Simulation summary

low-temperature Li₃AsO₄, biaxial ε_∥ = +1.5%, (001) plane / PET-OMAD-S (machine-learned potential) / E(ε) − E(0) 2.022 meV atom⁻¹ / average in-plane stress (σ_xx + σ_yy)/2 (tensile > 0) 1.981 GPa
TiSnSe4, sheet, +0.8% biaxial strain in its plane / DFT-PBE / E(ε) − E(0) 0.795 meV atom⁻¹ / mean normal membrane stress (tension positive) 0.548 N/m
AgAl in P-6m2, +0.8% biaxial strain in the (0001) plane / EAM (force field) (remark: doubtful: it relaxed to a cell whose proportions differ from the given one's by over 8%) / E(ε) − E(0) 1.328 meV atom⁻¹ / average in-plane stress (σ_xx + σ_yy)/2 (tensile > 0) 1.533 GPa
Pb2MgSe2Te in P-3m1, +2.4% uniaxial strain along [0001] / DFT-PBEsol / E(ε) − E(0) 2.587 meV atom⁻¹ / uniaxial stress (tension positive) 1.306 GPa
orthorhombic SrIrCd₄ in Pmma, No. 51, biaxial ε_∥ = +1.5%, (001) plane / PET-MAD-S 1.6 (machine-learned potential) / E(ε) − E(0) 2.300 meV atom⁻¹ / average in-plane stress (σ_xx + σ_yy)/2 (tensile > 0) 1.001 GPa
SnGe3Si2N8 in Imm2, +2% biaxial strain in the (001) plane, other dimensions held / PET-OMat-S (machine-learned potential) / E(ε) − E(0) 12.15 meV atom⁻¹ / average in-plane stress (σ_xx + σ_yy)/2 (tensile > 0) 8.991 GPa
SnGe2SiO8 in P-1, -1% biaxial strain in the (001) plane / rigid-ion Morse (force field) / E(ε) − E(0) 3.052 meV atom⁻¹ / average in-plane stress (σ_xx + σ_yy)/2 (tensile > 0) -5.143 GPa
monoclinic Au₂CuSn₃ in C2/m, No. 12, [010] axis strained uniaxially by +2% / MACE-MPA-0 (machine-learned potential) / E(ε) − E(0) 1.130 meV atom⁻¹ / uniaxial stress (tension positive) 0.824 GPa
rhombohedral BaTiO₃, [11̄00] axis strained uniaxially by -2.4% / DFT-PBE / E(ε) − E(0) 3.361 meV atom⁻¹ / uniaxial stress (tension positive) -4.073 GPa
defect chalcopyrite CdAl2Te4 in I-4, -1.5% biaxial strain in the (001) plane / PET-OMat-S (machine-learned potential) / E(ε) − E(0) 1.637 meV atom⁻¹ / average in-plane stress (σ_xx + σ_yy)/2 (tensile > 0) -0.543 GPa
orthorhombic ordered Na₀.₅Li₀.₅MgF₃ in Amm2, No. 38, biaxially strained by +2% in the (100) plane, cell otherwise fixed / DFT-PBEsol / E(ε) − E(0) 2.523 meV atom⁻¹ / average in-plane stress (σ_xx + σ_yy)/2 (tensile > 0) 2.589 GPa
tetragonal ordered CdS₀.₅Se₀.₅ in P4̄m2, No. 115, biaxially strained by +3% in the (110) plane, cell otherwise fixed / Stillinger-Weber (force field) / E(ε) − E(0) 18.80 meV atom⁻¹ / average in-plane stress (σ_xx + σ_yy)/2 (tensile > 0) 3.630 GPa
monoclinic ordered NiGe₀.₁₂₅Si₀.₈₇₅ in Pm, No. 6, [001] axis strained uniaxially by +3.6% / DFT-r2SCAN (remark: doubtful) / E(ε) − E(0) 7.852 meV atom⁻¹
monoclinic Si₆Ge₅C in Cm, No. 8, sheared by +1.8% between the [001] and [010] axes / SevenNet-0 (machine-learned potential) / E(ε) − E(0) 0.580 meV atom⁻¹ / shearing stress (τ) 0.529 GPa
rhombohedral Pb₄Sb₂S₅Te₂ in R3̄m, No. 166, -2.4% [11̄00] uniaxial strain, lateral dimensions fixed / rev-vdW-DF2 / E(ε) − E(0) 4.713 meV atom⁻¹ / uniaxial stress (tension positive) -2.255 GPa
HfNbTi2O8 in Cm, +1.5% biaxial strain in the (001) plane, other dimensions held / DFT-PBE / E(ε) − E(0) 6.902 meV atom⁻¹ / average in-plane stress (σ_xx + σ_yy)/2 (tensile > 0) 5.249 GPa
monoclinic ordered Hf₀.₂₅Zr₀.₂₅Ti₀.₅Si in Pm, No. 6, [010] axis strained uniaxially by +1.5% / PET-OMAD-S (machine-learned potential) / E(ε) − E(0) 2.091 meV atom⁻¹ / uniaxial stress (tension positive) 2.797 GPa
In4GaAlN6 in Cm, +2% uniaxial strain along [001] / DFT-r2SCAN (remark: doubtful: it includes the strain energy of another functional's geometry) / E(ε) − E(0) 2.287 meV atom⁻¹
InAlPAs in R3m, -2% biaxial strain in the (10-10) plane / PET-MAD-S 1.6 (machine-learned potential) / E(ε) − E(0) 7.847 meV atom⁻¹ / average in-plane stress (σ_xx + σ_yy)/2 (tensile > 0) -2.612 GPa
trigonal ordered Sn₀.₂₅Si₀.₂₅Ge₀.₅ in P3m1, No. 156, [112̄0] axis strained uniaxially by -2.4% / DFT-PBE / E(ε) − E(0) 4.512 meV atom⁻¹ / uniaxial stress (tension positive) -2.267 GPa
tetragonal KLaTi₂O₆ in P4/mmm, No. 123, sheared by +1.2% between the [100] and [001] axes / DFT (LDA) / E(ε) − E(0) 0.573 meV atom⁻¹ / shearing stress (τ) 1.320 GPa
rhombohedral InFeO₃ in R32, No. 155, [0001] axis strained uniaxially by +1.5% / SevenNet-0 (machine-learned potential) / E(ε) − E(0) 1.221 meV atom⁻¹ / uniaxial stress (tension positive) 2.213 GPa
orthorhombic TiHf₂O₆ in C222, No. 21, sheared by +3.6% between the [100] and [010] axes / rev-vdW-DF2+U (remark: doubtful: it includes the strain energy of another functional's geometry) / E(ε) − E(0) 1.331 meV atom⁻¹
hexagonal LaCl₃ in P6₃/m, No. 176, biaxially strained by +3.6% in the (0001) plane, cell otherwise fixed / MACE-MPA-0 (machine-learned potential) / E(ε) − E(0) 11.91 meV atom⁻¹ / average in-plane stress (σ_xx + σ_yy)/2 (tensile > 0) 1.667 GPa
zinc-blende AlN, biaxial ε_∥ = +1%, (111) plane / MEAM (force field) / E(ε) − E(0) 2.399 meV atom⁻¹ / average in-plane stress (σ_xx + σ_yy)/2 (tensile > 0) 3.637 GPa
Ti3V2N5 in R-3m, +3% uniaxial strain along [0001] / PET-OMAD-S (machine-learned potential) / E(ε) − E(0) 7.082 meV atom⁻¹ / uniaxial stress (tension positive) 8.456 GPa
rhombohedral ZrSiC₂ in R3m, No. 160, biaxial ε_∥ = +3.6%, (0001) plane / DFT-PBEsol / E(ε) − E(0) 30.84 meV atom⁻¹ / average in-plane stress (σ_xx + σ_yy)/2 (tensile > 0) 9.968 GPa
trigonal CuInP₂Se₆ in P3̄1c, No. 163, biaxial ε_∥ = -0.75%, (0001) plane / PBE+D3(BJ) / E(ε) − E(0) 1.009 meV atom⁻¹ / average in-plane stress (σ_xx + σ_yy)/2 (tensile > 0) -0.916 GPa
tetragonal Ba₂FeNbO₆ in P4/mmm, No. 123, biaxially strained by +3% in the (001) plane, cell otherwise fixed / CHGNet 0.3.0 (machine-learned potential) / E(ε) − E(0) 25.20 meV atom⁻¹ / average in-plane stress (σ_xx + σ_yy)/2 (tensile > 0) 9.114 GPa
ordered Sn₀.₅Ge₀.₅S₂, free-standing 2D crystal, -2% in-plane uniaxial strain perpendicular to the shortest lattice vector / DFT-PBE / E(ε) − E(0) 3.722 meV atom⁻¹ / uniaxial stress as force per unit width (positive for tension) -1.542 N/m
trigonal Al₂NP in P3m1, No. 156, biaxial ε_∥ = -1%, (0001) plane / PBEsol+D3(BJ) / E(ε) − E(0) 2.248 meV atom⁻¹ / average in-plane stress (σ_xx + σ_yy)/2 (tensile > 0) -2.465 GPa
tetragonal W₂CuAl₅ in P4/mmm, No. 123, biaxially strained by +1.6% in the (110) plane, cell otherwise fixed / PET-MAD-S 1.6 (machine-learned potential) / E(ε) − E(0) 8.973 meV atom⁻¹ / average in-plane stress (σ_xx + σ_yy)/2 (tensile > 0) 6.070 GPa